Computed values

Within LAK on r²SCAN+rVV10 geometries, HfS2 (P-3m1) with As on 1.04% of the S sites (3.1×10²⁰ cm⁻³) (bulk layered crystal, periodic array of neutral dopants, at the undoped r2SCAN+rVV10 lattice, no spin-orbit coupling) (remark: not checked against measurements) is found to have a calculated band gap of the undoped host of 1.620 eV and a calculated gap between the doped cell's filled and empty bands (at the sampled k-points) of 0.672 eV. A F–vacancy defect pair (F_{O}–V_{O}) in hafnon (HfSiO4) (charge 0, spin 1/2, about Cs symmetry, nucleus: O with 1 Si at 1.63 Å and 2 Hf at 2.12 to 2.25 Å, 3.03 Å from the atom with the most spin, mean of 2 alike) was studied in HSE (remark: this charge is never the stable one), where its isotropic ¹⁷O hyperfine coupling a equals -28.6 MHz, its axial ¹⁷O hyperfine coupling b (A∥ = a + 2b) equals -6.24 MHz, its net spin on the atom (in its Voronoi cell) equals 0.054 electrons, its net s spin on the atom (in its PAW sphere) equals 0.003 electrons and its net p spin on the atom (in its PAW sphere) equals 0.028 electrons. Within dielectric-dependent range-separated hybrid r²SCAN, substitutional C on the Te sublattice next to an adjacent V_Te in the same Te sublayer of unsupported monolayer 2H-MoTe2 (remark: such values missed their lab check) is found to have a transition level above valence band (+1/0) of 0.20 eV, a transition level below conduction band (+1/0) of 1.70 eV, a transition level relative to the vacuum level (+1/0) of -5.20 eV, a transition level above valence band (0/-1) of 1.14 eV, a transition level below conduction band (0/-1) of 0.76 eV and a transition level relative to the vacuum level (0/-1) of -4.26 eV. Within r²SCAN+rVV10, the reaction OH* + H2O2 → OOH* + H2O (surface group's replacement) on hydroxylated monoclinic HfO2(-111), with 2.3 terminal OH and 2.3 bridging OH per nm² (1.31 nm² supercell) (remark: the reference surface relaxed to a lower form; the surface rearranged as it relaxed) is found to have a length of the new Hf-O bond in the product of 2.20 Å. Within r²SCAN, Al-site Cr at an a+c mixed threading dislocation (TMD) in AlN [P6_3mc] (1/3⟨11-23⟩ dislocation on (1-100), line parallel to [0001], energetically preferred core among those found, defect–defect distance along the line 10.0 Å) (remark: not checked against measurements) is found to have a transition level above the bulk valence band (+1/0, at the core) of 1.49 eV, a transition level above the bulk valence band (0/-1, at the core) of 2.91 eV, a transition level above the bulk valence band (+2/+1, in the bulk) of 0.00 eV, a transition level above the bulk valence band (+1/0, in the bulk) of 2.23 eV, a transition level above the bulk valence band (0/-1, in the bulk) of 3.27 eV and a transition level above the bulk valence band (-1/-2, in the bulk) of 4.48 eV. an fcc Cu bicrystal with substitutional Zn at its Σ5 (310)[001] symmetric tilt boundary (GB doped with 1 Zn per 0.20 nm², tension along z (GB normal) at 0 K, εxx = εyy = 0, 40-site bicrystal, min. width 3.6 Å, inter-GB distance 12 Å, εzz referred to the undoped bicrystal length, σzz > 0 for tension) was studied in GGA-PBEsol, where its normal stress (at 16.5% strain) equals 18.3 GPa and its normal stress (at 17.25% strain) equals 18.6 GPa. A Zn atom (bonded to 5 O; 3.91 Å from the defect) at an O vacancy holding one H (charge -1; as H on metal; the missing O was bonded to 2 In and 2 Zn; nearest metals Zn at 2.1 Å, In at 2.2 Å, In at 2.3 Å, Zn at 2.8 Å and Zn at 3.0 Å) in amorphous In-Zn oxide (In:Zn = 1:3) was studied in LAK on r²SCAN geometries (remark: such values missed their lab check; a learned potential made the glass; it may ionize in a larger cell; metals trap two of the electrons, and in HSE06 such forms are almost never as stable as charge +1), where its quadrupole coupling C_Q of ⁶⁷Zn equals -27.0 MHz. an adsorbed Ni monomer on compressively strained Ag(111) (3%, biaxial) was studied in r²SCAN+rVV10, where its distance to the nearest Ag atom (at the easiest hop's saddle) equals 2.48 Å, its height above the clean surface's outermost atom (at the easiest hop's saddle) equals 1.89 Å, its Bader charge (at the easiest hop's saddle) equals 0.13 e and its magnitude of its Hirshfeld spin moment (at the easiest hop's saddle) equals 1.11 μB. Within transition-state theory on r²SCAN+rVV10, the reaction Ga-O + NH3 → Ga-NH2 + H-O of one molecule with one Ga-O bond in amorphous Ga2O3 (at one 1.88 Å bond picked as typical, with the attacked Ga bonded to 4 O, and the leaving O to 3 Ga at angles of 123° and 136° to the bond) (remark: not checked against measurements; a learned potential made the glass; other bonds change too; the search is unsure in glasses with a metal; the attacked bond doesn't fully break; no tunnelling or back reaction) is found to have a log10 of the rate per bond in s⁻¹ (in equilibrium with the gas at 1 bar, 400 °C) of -10.4 and a log10 of the rate per bond in s⁻¹ (in equilibrium with the gas at 1 bar, 900 °C) of -4.0. Within r²SCAN+rVV10, the reaction B-N + HCl → B-Cl + H-N of one molecule with one B-N bond in amorphous sp²-bonded BN (at one 1.44 Å bond picked for a low transition state, with the attacked B bonded to 3 N, and the leaving N to 3 B at angles of 106° and 112° to the bond, before the molecule comes) (remark: the glass is a bond-switching model) is found to have a Bader charge of the attacked B of 2.26 e and a Bader charge of the leaving N of -2.25 e. the reaction MoH2Cp2* → MoH2(cyclo[CCHCHCHCH])(Cp)* + H* on Si-terminated tetragonal MoSi2(112) precovered with 19.4 Mo per nm² (1.65 nm² cell) was studied in r²SCAN+rVV10//rev-vdW-DF2 (remark: the same calculation in rev-vdW-DF2 missed its lab check on clean surfaces' barriers; an adsorbate's ring lies on the surface, and has nearly left its metal; an adsorbed state may be short-lived), where its activation barrier from the adsorbed reactant equals 0.45 eV. H loss from adsorbed N2H4 to give NH2NH* and H* on Rh(211) after preadsorption of 1.7 C5H5 per nm² (surface cell area 1.78 nm²) was studied in optB88-vdW//rev-vdW-DF2 (remark: the same calculation in rev-vdW-DF2 missed its lab check on clean surfaces' barriers; the search may have missed a lower arrangement of the layer; any barrier to entering the layer is left out), where its energy of the transition state relative to the gas-phase reactant equals -0.76 eV. Within ωB97M-V/SMD//B3LYP-D4, the rupture by the aqueous HF2⁻ anion of the silicon-silicon bond in the Si(OSiH3)(SiH3)2-SiH3 cluster used to model silicon covered by its native oxide (associative pathway, 3 additional explicit waters, etchant concentration 1 mol/L) (remark: this method missed its lab check; in ωB97M-V/SMD it lies below a neighboring minimum, so is no barrier from that side) is found to have a Gibbs energy of the second transition state relative to the separated reactants (Si-Si breaks, 25 °C) of 69.7 kJ/mol and a Gibbs energy of the third transition state relative to the separated reactants (2 H transfers, 25 °C) of 73.2 kJ/mol. An O atom (bonded to 2 Ga and 1 Zn at 1.84 to 1.97 Å) in amorphous Ga-Zn oxide (Ga:Zn = 5:1) (defect-free, quenched sample 3) was studied in HSE06 on r²SCAN geometries (remark: such values missed their lab check; a learned potential made the glass), where its quadrupole coupling C_Q of ¹⁷O equals 5.91 MHz. The defect pair of ruthenium and off-center oxygen, each replacing one iridium atom, in Ir [Fm-3m] (periodic simulation cell of 108 sites) was studied in RPBE on rescaled r²SCAN geometries (remark: not checked against measurements; may include binding to the vacancy beside O; only an order of magnitude, with no vibrational entropy), where its log10 of the equilibrium pairing constant (the pairs' concentration over the product of the lone atoms', all per host atom, in dilute solution at 100 °C) equals 3.4 and its log10 of the equilibrium pairing constant (the pairs' concentration over the product of the lone atoms', all per host atom, in dilute solution at 400 °C) equals 2.1. Within r²SCAN with a full core hole, an O atom (neighbours Ga at 1.80 Å (which has 4 O), Ga at 1.89 Å (3 O), Zn at 1.94 Å (4 O); 3.0 Å from the defect) at an O vacancy (charge 0; the missing O was bonded to 1 In, 1 Ga and 1 Zn; nearest metals Zn at 1.5 Å, Ga at 1.7 Å, In at 2.5 Å, In at 3.1 Å and Ga at 3.4 Å) in amorphous In-Ga-Zn-O (In:Ga:Zn = 3:2:1) (convolved with a 1 eV broadening function, energies calibrated on the observed peak of ZnO) (remark: such values missed their lab check; a learned potential made the glass) is found to have an onset of the O K-edge absorption (where the cross-section reaches 0.25 Mb) of 532.25 eV, a centroid of the O K-edge absorption (over 528 to 548 eV) of 538.95 eV, a peak energy of the O K-edge absorption (1st of 2 peaks) of 536.3 eV and a peak energy of the O K-edge absorption (2nd of 2 peaks) of 538.0 eV. Within r²SCAN, an In atom (bonded to 5 O; to 6 O without the defect; 2.12 Å from the defect) at an O vacancy (charge 0; the missing O was bonded to 4 In; nearest metals In at 2.0 Å, In at 2.1 Å, In at 2.3 Å, In at 2.8 Å and In at 3.4 Å) in In2O3 with an amorphous structure (remark: not checked against measurements; a learned potential made the glass; the structure isn't a minimum in HSE06; it may ionize in a larger cell; with the core hole its sign may differ) is found to have an initial-state In 1s binding-energy shift (relative to its element's mean in the defect-free film) of 0.66 eV and an initial-state In 1s binding-energy shift (relative to the same atom without the defect) of 0.65 eV. Within r²SCAN+rVV10//rev-vdW-DF2, the reaction SiH2Cl2* → SiH2Cl* + Cl* on Ru/Si-terminated CsCl-type RuSi(110) precovered with 16.5 Ru per nm² (0.97 nm² cell) (remark: not checked against measurements; the program warned about an electronic state; an adsorbed state may be short-lived; it may split as it lands; the surface itself rearranges) is found to have a reaction energy (each species adsorbed separately) of -2.59 eV. Within DD-r²SCAN, Ni on the Ga site (Ni_{Ga}) in GaP (total magnetization (μB): 3 for q = 0, 2 for q = -1) (remark: such barriers missed their lab check, and real ones can be far lower) is found to have a Marcus capture barrier (hole capture at charge -1) of 0.15 eV. V_O near the interface of amorphous HfO2 deposited on monolayer MoS2 (5.0 Å from interface 2 in a-HfO2, coordinated by 3 Hf) was studied in TASK (remark: one site in one model; shallow levels aren't counted; the defect moves or rebonds away from this site; a lower structure may be missing), where its stable charge across the gap of monolayer MoS2 equals 2 e. Within HSE, Cr on the Zn site (Cr_{Zn}) in MgZn7Se8 [F-43m] (ordered alloy, 4b site with 4 Se nearest neighbors at an average distance of 2.47 Å, chemical potentials set to those of the pure elements) (remark: a hybrid suits this metal reservoir poorly; not checked against measurements) is found to have a formation energy with Fermi level in mid gap of 0.70 eV, a most stable charge with Fermi level in mid gap of 0.00 e, a formation energy with Fermi level at valence band top (charge +1) of 0.23 eV, a formation energy with Fermi level at valence band top (charge 0) of 0.70 eV and a formation energy with Fermi level at valence band top (charge -1) of 2.92 eV. An O atom (neighbours Ga at 1.77 Å (which has 4 O), In at 2.13 Å (4 O), In at 2.14 Å (6 O); 2.95 Å from the defect) at an O vacancy (charge 0; the missing O was bonded to 3 Ga; nearest metals Ga at 1.5 Å, In at 2.2 Å, Ga at 2.8 Å, Ga at 2.9 Å and Ga at 3.4 Å) in a-InGaO (In:Ga = 1:2) (convolved with a 1 eV broadening function, energies calibrated on the observed peak of ZnO) was studied in LAK with a full core hole on r²SCAN geometries (remark: not checked against measurements; a learned potential made the glass), where its peak cross-section of the O K-edge absorption (1st of 2 peaks) equals 0.95 Mb and its peak cross-section of the O K-edge absorption (2nd of 2 peaks) equals 0.84 Mb. Within r²SCAN, an O atom (bonded to 1 In and 3 Zn; 3.95 Å from the defect) at interstitial H (charge +1; as a hydroxyl; nearest metals Zn at 2.4 Å, In at 2.8 Å, In at 2.8 Å, In at 2.9 Å and In at 3.2 Å) in amorphous In-Zn oxide (In:Zn = 2:1) (remark: not checked against measurements; a learned potential made the glass; without the cell's charged background, about 0.2 eV higher per unit of positive charge; with the core hole its sign may differ) is found to have an initial-state O 1s binding-energy shift (relative to its element's mean in the defect-free film) of 0.08 eV and an initial-state O 1s binding-energy shift (relative to the same atom without the defect) of 0.07 eV. the reaction SiH2Cl2* → SiH2Cl* + Cl* on Ni/Si-terminated NiSi(111) precovered with 1.9 (Cp) per nm² (surface cell area 1.54 nm²) was studied in optB88-vdW//rev-vdW-DF2 (remark: the same calculation in rev-vdW-DF2 missed its lab check on clean surfaces' barriers; getting through the layer probably has a higher barrier; only an estimate, as no saddle converged), where its reverse activation barrier from the separately adsorbed products equals 1.68 eV and its energy of the transition state relative to the gas-phase reactant equals -0.40 eV. A surface O atom (bonded to 4 La; 1.1 Å below the adsorbate-free surface's top heavy atom) beside reacted SiH2I2 (split into H2ISi (on La and O) and I (on La)) on unfunctionalized (0001) face of hexagonal La2O3 (surface concentration Γ = 0.83 nm⁻²) was studied in PBEsol ΔSCF on r²SCAN+rVV10 geometries (remark: its lab check passed, but had no case like this; the substrate's O line converged slowly; other products may be lower; a little less sure, as it converged slowly), where its core-level O 1s binding-energy shift (relative to the substrate's own line) equals -0.29 eV. A Si atom (bonded to 4 N at 1.71 to 1.84 Å; 3.1 Å from the defect's centre; 6.9 Å into the amorphous Si3N4 from the other interface) at an N vacancy (charge -2; spin moment 1 μB; 4.6 Å into the amorphous Si3N4 from the interface) in a stack of SiO2 over Si3N4 was studied in PBEsol ΔSCF on HSE06 geometries (remark: atoms' shifts narrowly missed their lab check; one small model of the interface; the mean of any spin-split line; atoms move off their sites; the frozen core made Si's shifts 12% too large in test molecules), where its core-level Si 2p binding-energy shift (relative to the same atom without the defect) equals -1.25 eV. The band of the O-H stretch of weakly hydrogen-bonded OH bonded to Si (the lower in wavenumber of 2 such; one mode per cell) at the reacting site before the step Hf-O-H* + AlMe3 → Hf-O-AlMe2* + CH4 (earlier: HfCl4 binds at O-H and loses Cl as HCl, then H2O replaces the grafted group's Cl with OH, releasing HCl (three times)) on α-cristobalite SiO2(101) surface with 4.9 single silanol groups per nm² (cell area 1.6 nm²) was studied in rev-vdW-DF2, where its mean length of the stretching bonds equals 0.981 Å. Within PBE0-D3(BJ)//ωB97X-D3(BJ), the gas-phase protolysis Si(CH3)3(N(CH3)2) + CH3SH → Si(CH3)2(N(CH3)2)(SCH3) + CH4 is found to have a reaction enthalpy at 298 K of -75.5 kJ/mol. Within r²SCAN ΔSCF on r²SCAN+rVV10 geometries, a surface Zr atom (bonded to 6 O, and to C of the adsorbate; 1.6 Å below the adsorbate-free surface's top heavy atom) beside intact adsorbed pyrrole on hydroxylated monoclinic ZrO2(-111), with 4.5 bridging OH per nm² (coverage 0.75 per nm²) (remark: its lab check passed, but had no case like this; its calibration, in a metal, may not carry over; less sure for a transition metal in a compound) is found to have a core-level Zr 3d5/2 binding energy (from the vacuum level of the adsorbate-free surface, calibrated to one measured line) of 185.87 eV. the aqueous SiH2(OH)-SnH3 + HF2⁻ reaction (Si–Sn cleavage, SiGeSn cluster model) (associative pathway, 3 additional explicit waters, etchant concentration 1 mol/L) was studied in PBE0-D3(BJ)/SMD//B3LYP-D4 (remark: this method missed its lab check), where its Gibbs energy of the reactant complex relative to the separated reactants (25 °C) equals 16.2 kJ/mol, its Gibbs energy of the first intermediate relative to the separated reactants (adduct, 25 °C) equals 33.5 kJ/mol, its Gibbs energy of the second intermediate relative to the separated reactants (with the bond broken and a new group on the center, 25 °C) equals -7.2 kJ/mol, its Gibbs energy of the third transition state relative to the separated reactants (Si-F forms and H transfer, 25 °C) equals 12.6 kJ/mol, its Gibbs energy of the third intermediate relative to the separated reactants (with the bond broken and a new group on the center, 25 °C) equals -1.6 kJ/mol and its Gibbs energy of the fourth intermediate relative to the separated reactants (with the bond broken and a new group on the center, 25 °C) equals -10.3 kJ/mol. Within r²SCAN ΔSCF on r²SCAN+rVV10 geometries, a Si atom (bonded to 3 Cl and Si; one of 2 alike) of intact adsorbed Si2Cl6 on pristine (101) facet of anatase TiO2 (surface concentration Γ = 0.86 nm⁻²) (remark: not checked against measurements; at best metastable, as a reacted form is lower) is found to have a core-level Si 2p3/2 binding-energy shift (relative to Si bonded to 3 Cl and Si in gaseous Si2Cl6) of -0.41 eV, an initial-state part of the Si 2p3/2 shift (relative to Si bonded to 3 Cl and Si in gaseous Si2Cl6) of 0.61 eV and a final-state (screening) part of the Si 2p3/2 shift (relative to Si bonded to 3 Cl and Si in gaseous Si2Cl6) of -1.02 eV. An N atom (in C4H12N2Sb; bonded to 2 C and Sb; one of 2 alike) of the adsorbed product of the step Si-H* + Sb(NMe2)3 → Si-Sb(NMe2)2* + HNMe2 on Si(100)-(2×1), with one H on each dimer atom (coverage 0.85 per nm²) was studied in HSE06 ΔSCF on r²SCAN+rVV10 geometries (remark: not checked against measurements; the product may have lower forms; less sure, as electrons probably drifted into a level that the hole pulls down), where its core-level N 1s binding-energy shift (relative to N bonded to 2 C and Sb in gaseous Sb(NMe2)3) equals -0.94 eV.